Computed values

gaseous NbF5(NMe3)⁺, doublet, in loosely held pieces, cation of: pentafluoro(trimethylamine)niobium
functional: ωB97X-D3(BJ)
Hirshfeld charge on the Nb atom: 1.18 e
least positive Hirshfeld charge on one F atom: -0.28 e
most positive Hirshfeld charge on one F atom: -0.20 e
Hirshfeld spin population on the Nb atom: 0.00
Hirshfeld spin population on each F atom: 0.00